rock-salt InSe: theory against experiment

Bulk modulus: calculated: optB88-vdW 51.35 GPa; hybrid DFT (HSE06) 56.82 GPa; DFT-PBE 49.72 GPa; DFT-PBEsol 59.58 GPa; MACE-MPA-0 (machine-learned potential) 34.48 GPa; SevenNet-l3i5 (machine-learned potential) 47.01 GPa; r2SCAN+D3(BJ)-ATM 60.43 GPa; DFT (LDA) 64.65 GPa; r2SCAN+D3(BJ)-ATM+SOC 60.44 GPa; r2SCAN+rVV10 61 GPa; PBE+D3 53.69 GPa; PET-MAD-S 1.6 (machine-learned potential) 51.95 GPa; SCAN 64.62 GPa; DFT (r2SCAN) 57.95 GPa | experiment: 51.2 GPa (rock-salt, high-pressure phase, extrapolated to zero pressure, powder XRD)